ωB97X-D3(BJ) run on gaseous Ti(OtBu)3⁺, singlet, cation of: tris(tert-butoxo)titanium finished: net Hirshfeld charge on the Ti atom = 0.88 e, Hirshfeld charge on each tert-butoxo ligand = 0.04 e
r2SCAN+rVV10 run on free-standing (001) slab of tetragonal (P42/nmc) Hf0.5Zr0.5O2 with 6 cation layers, indexed on a 3.6 × 3.6 × 5.2 Å cell, Hf and Zr in alternate planes, with 1 × (3 O replaced by 2 N) on each face per 26 Å² cell (remark: not checked against measurements; the film left that phase as it relaxed, and what it became depends on the search) finished: excess energy normalised to surface area, averaged over both sides, taking the crystal and free NH3 and H2O at 0 K as zero = 5.044 J m-2, relative energy ΔE with the bulk m-phase (P21/c) and isolated NH3 and H2O at 0 K as reference states = 1439.6 meV per cation, total energy change from the clean film per replacement of 3 O by 2 N, with NH3 uptake and H2O release (exothermic if negative) = 5.347 eV, absolute vacuum-level difference between the two surfaces = 0.00 eV
ωB97M-V/SMD//B3LYP-D4 run on the first intermediate in the aqueous cleavage of the Si-N bond of Si(NH2)3-NH2 (a cluster model of silicon nitride) by water (helped by ethylenediamine), 3 further explicit waters, etchant at 1 mol/L, associative path; at this point: adduct finished: Si-N WBO (bond to leaving group) = 0.57, IAO-derived charge of the silicon center = 1.70 e, IAO atomic charge on the departing N atom = -0.98 e, Wiberg bond index (WBI) for the new Si-O bond = 0.49
PBEsol run on a 5-atom Sn cluster on bare β-Mo2N(001), lowest flat-lying form finished: shortest Sn-Sn distance in the cluster = 3.08 Å, minimum distance to surface N atoms = 2.73 Å, cluster net charge from Bader analysis = -0.17 e, Hirshfeld net spin population N↑ − N↓ of the cluster = 0.0 μB, metal–support adhesion energy of the whole cluster, with the free cluster held in its adsorbed shape (positive if bound) = 13.42 eV
rev-vdW-DF2 run on Ta(NH3)F4*-to-Ta(NH2)(HF)F3* step on an ε-TaN(10-11) slab terminated by N atoms (remark: this method missed its lab check; only an estimate, as no saddle converged) finished: ETS − EIS, with the adsorbed reactant as initial state = 2.26 eV
RPBE//r2SCAN+rVV10 run on otherwise hydrogen-covered InN(0001) surface, reaction Al(CH3)3(g) + NH2* → NH(Al(CH3)2)* + CH4(g) (exchange with a surface group; the two bonds swap partners) at a surface In atom, H on three top atoms in four, a neighbouring In bears H, 1.30 nm² cell (remark: not checked against measurements; other bonds change too; the surface rearranged as it relaxed) finished: E(separated products) − E(separated reactants) = -0.59 eV, reaction energy to the adsorbed product state, referenced to the separated reactants, before desorption = -0.49 eV, desorption energy of the gaseous product = -0.09 eV
PBEsol run on isolated Ir adatom on the bare InAs(110) surface (remark: the same calculation in r2SCAN+rVV10 missed its lab check on barriers; the adatom is metastable, as it's lower once it enters or rearranges the surface; it may sink or react before it hops; it lies within the top layers, so is no ordinary adatom; probably depends on the cell's size) finished: lowest hopping diffusion barrier = 0.731 eV
rev-vdW-DF2 run on (101) surface of α-cristobalite SiO2 with 4.9 NH2 groups per nm², band of the C-H stretch of CH2 bonded to C and N (mixed with the antisymmetric C-H stretch of CH3 bonded to C; the higher in wavenumber of 2 such; one mode per cell) at the reacting site after the step N-H* + Hf(NEtMe)4 → N-Hf(NEtMe)3* + HNEtMe, 1.6 nm² cell (remark: such values missed their lab check in r2SCAN+rVV10; one of several forms of this termination; the product may have lower forms) finished: harmonic wavenumber = 2997 1/cm
HSE06 run on Zn_W defect in a free-standing 2H-WSe2 monolayer (remark: such values missed their lab check) finished: transition level ε(-/2-) measured from the VBM = 2.12 eV, transition level ε(-/2-) measured down from the CBM = -0.04 eV, (-1/-2) charge transition level relative to the vacuum level = -3.36 eV
PBE0-D3(BJ)//ωB97X-D3(BJ) run on gaseous SnCl2(NMe3), name: dichloro(trimethylamine)tin (remark: not checked against measurements) finished: ionisation energy (vertical) = 8.65 eV, adiabatic IE = 8.24 eV, AEA (anion consists of loosely bound fragments) = 0.70 eV, anion VDE (anion is a weakly bound complex of fragments) = 1.90 eV
ωB97M-V//ωB97X-D3(BJ) run on gaseous WO2Et2, name: diethyldioxotungsten finished: cation relaxation energy (E_rearranged − E_neutral geometry) = -0.72 eV, anion relaxation energy (E_relaxed − E_neutral geometry) = -0.59 eV
optB88-vdW//rev-vdW-DF2 run on HCOOH(ads) → HCO(ads) + OH(ads) on Cl-covered Rh(111), initial Cl coverage 6.0 atoms nm⁻², 1.01 nm² cell (remark: not checked against measurements) finished: ΔEr (each adsorbed species calculated separately) = 0.55 eV